Simulation summary

MgZnGeO₄ (P4₁22) by r2SCAN => magnitude of the Zn quadrupole coupling constant 7.17 MHz, frequency of the uppermost Zn NQR line 1.92 MHz, principal EFG component Vzz at the Ge site 1.77 ×10²¹ V/m², germanium electric field gradient (EFG) asymmetry parameter 0.71, magnitude of the Ge quadrupole coupling constant 8.38 MHz, frequency of the uppermost Ge NQR line 1.34 MHz
LiMn₃Br₈ (R-3m) by HSE06 => maximum magnitude of the atomic-sphere moment μ(Mn) 4.43 μ_B